Simulation summary

According to HSE06, of the electrons alone, at long wavelengths, BaSm5Al3Si9ON20 [P1, no. 1] has a birefringence δ of 0.023 and a n of 2.174. According to r²SCAN with the gap of HSE06, with independent particles, Sc7BCl12 [R3, no. 146] has an optical constant k of the film at 248 nm of 0.51 and a refractive index n of the film at 248 nm of 2.02. At the r²SCAN level, the (103) surface of CuHg2BS4 [I-4, no. 82] shows a surface formation energy of 0.4 J/m2. According to r²SCAN+DMFT at 600 K with a fixed double counting, paramagnetic, from the conductivity under 0.5 eV, Heusler Co2FeGa has a ħω_p (DMFT, σ(ω) integrated from 0 to 0.5 eV) of 3.37 eV. According to Boltzmann equation in r²SCAN+U+rVV10, MgMo2O4 [Fd-3m] (remark: without scattering by spins) has a minimum over directions of the lattice thermal conductivity κl at room temperature from Boltzmann transport using r2SCAN with a Hubbard U correction of 29.27 W/(m K), a ratio of κph along the most conductive direction to that along the least conductive (300 K, Boltzmann equation, r²SCAN+U) of 1.00, a directionally averaged κL at room temperature (BTE, r2SCAN+U) of 29.27 W/(m K) and an orientationally averaged lattice contribution to the thermal conductivity for a crystallite size of 20 nm at room temperature (vdW-corrected r2SCAN+U) of 6.23 W/(m K). According to r²SCAN, Sc2ZnN [Cmcm] has a ρ(300 K) for 8 nm × 8 nm wire (r2SCAN, SOC-corrected where applicable) of 24.2 micro-ohm cm, a τ_Drude (300 K, r2SCAN, SOC-corrected where applicable) of 14.1 fs, a ρph(77 K) from Ziman's formula (r2SCAN, with any SOC correction) of 4.12 micro-ohm cm, an unscreened plasma frequency (r2SCAN, spin-orbit corrected where applicable) of 2.92 eV, a phonon-limited TCR at room temperature (r2SCAN, including any SOC correction) of 0.417 % per K and a resistivity anisotropy ρ_max/ρ_min of 9.97. At the HSE06, on the structure from r²SCANh, of the electrons alone, at long wavelengths level, CdInAsS [R3m] shows a refractive index from the HSE06 hybrid functional of 2.808 and a HSE06 birefringence of 0.176. At the r²SCAN+rVV10 level, Ni4Pd5 [Immm, no. 71] shows a computed band-gap energy of 0.0 eV. According to HSE, AuScO2 [R-3m, no. 166] has a ΔEf of -2.3 eV per atom. At the r²SCAN level, Zr2CuSi2 [C2/m, no. 12] shows a bulk modulus K of 153 GPa. According to r²SCAN+U, 2H-CuAlO2 [P63/mmc, no. 194] has a net spin moment of 0.0 Bohr magnetons per atom. According to optB86b-vdW, Bi3Se4 [R-3m, no. 166] has a mass density of 7.72 g/cm³, an energy relative to the most stable decomposition products of 53 meV/atom and a total DOS at the Fermi energy of 0.37 per eV per atom.